Si3Ge (P-4m2) with Be on 2.08% of the Si sites (7.5×10²⁰ cm⁻³), ordered alloy, periodic array of neutral dopants, site beside 2 Si and 2 Ge, at the undoped r2SCAN lattice, site symmetry mm2 by DFT-r2SCAN (remark: not checked against measurements; another form is close in energy, and other methods may prefer it) => lattice strain along c if the cell were freed -0.139 %, lattice strain perpendicular to c if the cell were freed -0.198 %, linear lattice strain per dopant density -2.37 Å³, computed change in the band gap from the dopants' lattice strain alone -0.015 eV
reaction 1/3 AlH3(N(CH3)3)(g) + 1/2 [RhCl(CO)2]2(g) → Rh(s) + 1/3 AlCl3(g) + 1/3 N(CH3)3(g) + 2 CO(g) + 1/2 H2(g) by RPBE//rev-vdW-DF2 (remark: this method missed its lab check, putting depositions too far uphill) => electronic reaction energy 0.67 eV, reaction free energy with each gas at 1 bar (200 °C) -0.99 eV, reaction free energy with each gas at 1 bar (300 °C) -1.30 eV, reaction free energy with each gas at 1 bar (400 °C) -1.61 eV